Calculated properties

WKCsF6 (space group No. 163) by r2SCAN+U → enthalpy of formation -2.9 eV atom⁻¹
CsCuF6 (space group R-3m) by DFT (r2SCAN) → enthalpy of formation -1.7 eV atom⁻¹
Bi6ZnBa2 (space group No. 12) by r2SCAN+rVV10 → enthalpy of formation -0.5 eV atom⁻¹
Pt5ScSb (space group No. 123) by DFT (r2SCAN) → enthalpy of formation -0.8 eV atom⁻¹